compound, symmetry, case, experiment, method, remark, result
Fe4ZnGa, C2/m, "(100) surface, 14.0 Å film", -, PBEsol, -, magnetic moment per atom 1.54 μB/atom
2H-NbS2, -, "Ce_Nb center, dopant: Ce, 25%", -, r²SCAN+rVV10+SOC, -, electronic DOS in a window of about ±0.4 eV centered on the Fermi energy 0.626 states/eV per atom
MgHg2Te3, P3m1, "neutral V_Mg center (site 1 of 2), calculated in a cell of 48 atoms", -, r²SCAN, -, theoretical largest gap near EF 0.231 eV; theoretical E_LUMO − E_HOMO 0.000 eV
Hf2TaRh3Zn6, Cmm2, -, -, PET-MAD-S 1.6 (machine-learned potential), -, shear sound speed (polycrystalline) 1.780 km/s; Debye temperature ΘD from the average sound velocity 240.4 K
BaSrAu4, P6/mmm, -, -, PET-OMat-S (machine-learned potential), -, volume per atom 27.8 Å³/atom
Ca2Ir4ZnGe3, C222, "Ga_Ge center (5-fold site), 1/9 substitution", -, BEEF-vdW, -, electronic DOS in a window of about ±0.4 eV centered on the Fermi energy 0.364 states/eV per atom
HgAl2SeTe3, P1, "Sb substituting for Se, 1 in 5", -, r²SCAN, -, net spin magnetisation per cell 1 Bohr magnetons; largest atomic spin magnetic moment 0.328 Bohr magnetons
(100)-oriented TaAl surface, I41/amd, 9.8 Å thick film, "bulk TaAl (phase not stated): band gap = 0 eV (metallic, no gap)", HSE03, -, theoretical band-gap energy 0.00 eV
(110)-oriented Pt5Ni4Cu surface, P4/mmm, 3.8 Å thick film, -, PBEsol, -, specific surface energy 2.41 J m⁻²
AlB2-type ScB2, -, "Ga_B center, 1/16 substitution", -, rSCAN, doubtful: it includes the strain energy of another functional's geometry, substitution energy E_sub 2.34 eV
(010)-oriented Co2Pd2Ni3 surface, Imm2, 8.8 Å thick film, -, LDA, -, workfunction 4.88 eV
La8As3P3N, R-3m, "O substituting for P, 1 in 6", -, PBEsol, -, substitution energy E_sub -1.92 eV
reidite (ZrSiO4), I41/a, "Ga substituting for Si, 1 in 10", -, MACE-MPA-0 (machine-learned potential), -, substitution energy E_sub 4.07 eV
PdAg4Sn, -, "slab cut parallel to the (100) plane, ~9 Å thick, indexed on the ordered crystal's axes", -, LDA, doubtful, workfunction 4.67 eV
WTiC2, Pmm2, "neutral W vacancy, 32-atom cell", -, PBEsol, -, electronic DOS in a window of about ±0.4 eV centered on the Fermi energy 0.641 states/eV per atom
La2TiMn3B4, C222, -, -, PBEsol, doubtful: the cell and its end members may not have kept one structure, "energy of mixing ΔE_mix (reference states: LaMn2B2 and LaTi2B2, both in space group I4/mmm) -8.724 meV atom⁻¹"
Cd2SeTe, P4/nmm, "(100) surface, 8.3 Å film", -, PBEsol, -, ionization energy 4.72 eV
Pt2Pd7, P-62m, "neutral V_Pt center, calculated in a cell of 27 atoms", -, r²SCAN, -, "avg. 1NN radial relaxation around the defect (+ outward, − inward) -0.157 angstrom; largest displacement magnitude among host-lattice atoms 0.774 angstrom"
(100)-oriented Ni5Ga2Sb surface, I4/mmm, 3.7 Å thick film, -, LDA, doubtful: it includes the strain energy of another functional's geometry, specific surface energy 1.72 J m⁻²
Cr4Al, -, "slab cut parallel to the (110) plane, thickness ≈ 9 Å, indexed as {310} in the underlying cubic cell", -, LDA, "doubtful: the pseudopotential, basis or grid may have caused an error", workfunction 3.42 eV
BaCaSb, P4/nmm, "(100) surface, 12.3 Å film", -, LDA, -, specific surface energy 0.73 J m⁻²
LaSc3Al8, Cm, "neutral V_Al center (site 4 of 4), 36-site supercell, all Δμ = 0 relative to the elemental phases", -, r²SCAN, -, formation energy E_f 1.99 eV
Hg3SSeTe, Imm2, "neutral V_Hg center (next to 2 S and 2 Se), 30-site supercell, all Δμ = 0 relative to the elemental phases", -, r²SCAN+D4, doubtful, formation energy E_f 2.05 eV
Sr2NiTaO6, I4/m, "Na_Sr center, 1/8 substitution", -, HISS, -, net spin magnetisation per cell 3 Bohr magnetons; largest atomic spin magnetic moment 0.847 Bohr magnetons
Mg5Pd4Ni, P4/mmm, "Pt substituting for Pd (next to 8 Mg, 1 Ni and 5 Pd), 1 in 16", -, r²SCAN, -, "a 3.035 angstrom; c 16.58 angstrom; doped-site bond distance d_avg, averaged over the 14 nearest neighbours 2.892 angstrom; ΔV_atom/V_atom -0.116 %"
(001)-oriented SrIrSi surface, P213, 12.9 Å thick film, -, HSEsol, -, electronic DOS in a window of about ±0.2 eV centered on the Fermi energy 0.387 states/eV per atom
FePtCu2, I-4m2, "neutral Pt_Cu center (site 1 of 2), 32-site supercell, all Δμ = 0 relative to the elemental phases", -, r²SCAN, -, formation energy E_f -0.23 eV
Ca2Ir3ZnGa4, P-4m2, "Hg_Ga center (site 2 of 3), 1/16 substitution", -, HSE06, -, substitution energy E_sub 1.80 eV
Rb2PdBrCl2I, Amm2, -, -, PBEsol, -, electron effective mass 0.67 m0
TiHf2S6, P-31m, "sheet, 2 layers", -, r²SCAN+rVV10, -, mean NN distance 2.465 angstrom; distance between the outermost atomic planes 8.706 angstrom; mean interlayer d-spacing 5.856 angstrom
Rb2LiLuCl6, Fm-3m, "neutral V_Cl center, 40-site supercell, all Δμ = 0 relative to the elemental phases", -, PBEsol+D3, doubtful: it includes the strain energy of another functional's geometry, formation energy E_f 5.14 eV
Au4InPbSb2, Fmmm, -, -, r²SCAN, -, a 8.024 angstrom; unit-cell edge length b 8.193 angstrom; c 11.52 angstrom; crystal density 11.87 g/cc; mean NN distance 2.848 angstrom; mean bond length at the Pb site for 6-fold coordination 2.893 angstrom